[LDA] Cd2Pb2S3Te [Pm], ε_[010] = +3%, uniaxial: ΔE vs. the undeformed cell = 2.897 meV/atom, longitudinal stress in uniaxial tension (+) or compression (−) = 1.084 GPa
[SevenNet-l3i5 (machine-learned potential)] SnNi8 [I4/mmm], -1.5% equibiaxial strain in (001): ΔE vs. the undeformed cell = 3.390 meV/atom, half-trace of the in-plane stress tensor (compression negative) = -3.197 GPa
[BKS (force field)] low cristobalite (silica), -1% equibiaxial strain in (100): ΔE vs. the undeformed cell = 0.488 meV/atom, half-trace of the in-plane stress tensor (compression negative) = -0.626 GPa
[PBEsol] MoMgN2 [P63/mmc], +1.6% strain along [11-20], no Poisson relaxation: ΔE vs. the undeformed cell = 3.848 meV/atom, longitudinal stress in uniaxial tension (+) or compression (−) = 8.562 GPa
[SevenNet-0 (machine-learned potential)] IrAsTe [Pmn21], +2% equibiaxial strain in (100): ΔE vs. the undeformed cell = 6.838 meV/atom, half-trace of the in-plane stress tensor (compression negative) = 2.514 GPa
[PET-OMat-S+D3(BJ) (machine-learned potential)] InScS3 [P21/m], ε_[010] = -0.75%, uniaxial: ΔE vs. the undeformed cell = 0.330 meV/atom, longitudinal stress in uniaxial tension (+) or compression (−) = -0.617 GPa
[MACE-MPA-0+D3(BJ) (machine-learned potential)] phosphonium bromide [P4/nmm], [100], [001] shear strain component = +1.5%: ΔE vs. the undeformed cell = 0.176 meV/atom, shearing stress (τ) = 0.282 GPa
[r2SCAN] CaNb2O6 [C2/m], +1% biaxial strain in the (001) plane, other dimensions held: ΔE vs. the undeformed cell = 2.464 meV/atom, half-trace of the in-plane stress tensor (compression negative) = 2.804 GPa
[PBEsol] chalcopyrite cadmium silicon arsenide, +2% equibiaxial strain in (100): ΔE vs. the undeformed cell = 5.307 meV/atom, half-trace of the in-plane stress tensor (compression negative) = 1.763 GPa
[r2SCAN+rVV10] PdSiS3 [C2/m], ε_[010] = -1.5%, uniaxial: ΔE vs. the undeformed cell = 2.164 meV/atom, longitudinal stress in uniaxial tension (+) or compression (−) = -2.232 GPa
[PET-OMat-S (machine-learned potential)] SnSi3 [P-6m2], +1% strain along [0001], no Poisson relaxation: ΔE vs. the undeformed cell = 1.041 meV/atom, longitudinal stress in uniaxial tension (+) or compression (−) = 1.417 GPa
[PET-MAD-S 1.6 (machine-learned potential)] ZnMgO2 [Pmmn], +2% equibiaxial strain in (100): ΔE vs. the undeformed cell = 8.240 meV/atom, half-trace of the in-plane stress tensor (compression negative) = 6.717 GPa
[LDA] 1T-HfSe2 [P-3m1], -2.4% uniaxial strain along [11-20]: ΔE vs. the undeformed cell = 5.243 meV/atom, longitudinal stress in uniaxial tension (+) or compression (−) = -2.748 GPa
[CHGNet 0.3.0+D3(BJ) (machine-learned potential)] BiRb2SbO4 [C2], ε_[100] = -3%, uniaxial: ΔE vs. the undeformed cell = 1.595 meV/atom, longitudinal stress in uniaxial tension (+) or compression (−) = -0.873 GPa
[SevenNet-l3i5 (machine-learned potential)] Sc3YO8 [Cm], +0.8% equibiaxial strain in (010): ΔE vs. the undeformed cell = 1.057 meV/atom, half-trace of the in-plane stress tensor (compression negative) = 1.850 GPa
[vdW-DF-C09] RhAlF6 [R-3], ε_[1-100] = -1.5%, uniaxial: ΔE vs. the undeformed cell = 0.683 meV/atom, longitudinal stress in uniaxial tension (+) or compression (−) = -1.411 GPa
[PBEsol] Y6MoO12 [R-3], -1.5% uniaxial strain along [11-20]: ΔE vs. the undeformed cell = 1.596 meV/atom, longitudinal stress in uniaxial tension (+) or compression (−) = -2.597 GPa
[r2SCAN] Pb2SSe [C2/m], under biaxial strain of -3% in the (001) plane, other dimensions fixed: ΔE vs. the undeformed cell = 23.54 meV/atom, half-trace of the in-plane stress tensor (compression negative) = -4.846 GPa
[rMS-RPBEl] BaGeAs2O8 [C2/m], -1% equibiaxial strain in (001): ΔE vs. the undeformed cell = 2.058 meV/atom, half-trace of the in-plane stress tensor (compression negative) = -1.689 GPa
[r2SCAN+D3(BJ)] MgGeP2O8 [C2/m], ε_[001] = -2%, uniaxial: ΔE vs. the undeformed cell = 1.703 meV/atom, longitudinal stress in uniaxial tension (+) or compression (−) = -2.703 GPa
[BEEF-vdW] Cd3BeS2Se2 [R3m], -0.5% equibiaxial strain in (10-10): ΔE vs. the undeformed cell = 0.402 meV/atom, half-trace of the in-plane stress tensor (compression negative) = -0.399 GPa
[LDA] V2RbCsN4 [F-43m], ε_[110] = +1%, uniaxial: ΔE vs. the undeformed cell = 0.624 meV/atom, longitudinal stress in uniaxial tension (+) or compression (−) = 1.161 GPa
[MACE-MPA-0 (machine-learned potential)] NiPtSi [P3m1], +3.6% strain along [1-100], no Poisson relaxation: ΔE vs. the undeformed cell = 13.53 meV/atom, longitudinal stress in uniaxial tension (+) or compression (−) = 8.355 GPa
[PET-MAD-S 1.6 (machine-learned potential)] AlB2-type vanadium diboride [P6/mmm], [0001], [1-100] shear strain component = +3%: ΔE vs. the undeformed cell = 4.550 meV/atom, shearing stress (τ) = 6.417 GPa
[PBEsol] MgHg3SSe2Te [Cm], -1.2% biaxial strain in the (100) plane: ΔE vs. the undeformed cell = 2.009 meV/atom, half-trace of the in-plane stress tensor (compression negative) = -0.929 GPa
[mBEEF] rock salt cadmium oxide, -2.25% equibiaxial strain in (110): ΔE vs. the undeformed cell = 9.164 meV/atom, half-trace of the in-plane stress tensor (compression negative) = -4.805 GPa
[r2SCAN] InGa4Sb5 [R3m], +2.4% biaxial strain in the (0001) plane: ΔE vs. the undeformed cell = 11.48 meV/atom, half-trace of the in-plane stress tensor (compression negative) = 2.445 GPa
[r2SCAN] Ag3LiNa2C6 [R32], ε_[11-20] = +0.75%, uniaxial: ΔE vs. the undeformed cell = 0.042 meV/atom, longitudinal stress in uniaxial tension (+) or compression (−) = 0.093 GPa
[HSE06] Pt4MoW [P4/mmm], ε_[001] = +2.4%, uniaxial (remark: doubtful): ΔE vs. the undeformed cell = 7.105 meV/atom
[PET-MAD-S 1.6 (machine-learned potential)] SnZrRa2O6 [Fm-3m], -1% equibiaxial strain in (001): ΔE vs. the undeformed cell = 3.005 meV/atom, half-trace of the in-plane stress tensor (compression negative) = -3.097 GPa
[PBEsol] BiIn4Sb3 [P-43m], ε_[001] = +2.4%, uniaxial: ΔE vs. the undeformed cell = 1.955 meV/atom, longitudinal stress in uniaxial tension (+) or compression (−) = 0.801 GPa
[r2SCAN+rVV10+SOC] Sn6Si3Ge [R3m], +1% uniaxial strain along [11-20]: ΔE vs. the undeformed cell = 0.785 meV/atom, longitudinal stress in uniaxial tension (+) or compression (−) = 0.877 GPa